Simulation summary

tetragonal PbCaS2 (P4/mmm), neutral sulfur vacancy, S-rich regime; r²SCAN+rVV10; formation enthalpy 3.18 eV
rhombohedral IrLa2Te (R-3m), neutral lanthanum vacancy, La-rich regime; r²SCAN+rVV10; formation enthalpy 4.37 eV
tetragonal ZrUC2 (I4_1/amd), neutral carbon vacancy, C-rich regime; r2SCAN meta-GGA; formation enthalpy 1.83 eV
tetragonal Mn2HfN (P4/nmm), neutral nitrogen vacancy, N-rich regime; r2SCAN meta-GGA; formation enthalpy 3.53 eV
DyRuSi (Pnma), neutral Dy vacancy, Dy-rich; r2SCAN meta-GGA; formation enthalpy 3.55 eV
trigonal HfPdS2 (P3m1), neutral sulfur vacancy, S-rich regime; r²SCAN+rVV10; formation enthalpy 0.80 eV
orthorhombic Ru8Ag8O27 (C222), neutral oxygen vacancy, O-rich regime; r2SCAN meta-GGA; formation enthalpy 0.29 eV
trigonal Zr6Hf6Mg2CaLi18N24 (P-3m1), neutral nitrogen vacancy, N-rich regime; r2SCAN meta-GGA; formation enthalpy 4.09 eV
rhombohedral In2Ti2N (R-3m), neutral indium vacancy, In-rich regime; r2SCAN meta-GGA; formation enthalpy 1.41 eV
monoclinic ordered In0.8Al0.2N (Cm), neutral nitrogen vacancy, N-rich regime; r2SCAN meta-GGA; formation enthalpy 0.47 eV
monoclinic Dy5AsS5 (C2/m), neutral sulfur vacancy, S-rich regime; r2SCAN meta-GGA; formation enthalpy 4.98 eV
tetragonal Ti31RhMg8N40 (P4/m), neutral nitrogen vacancy, N-rich regime; r2SCAN meta-GGA; formation enthalpy -0.15 eV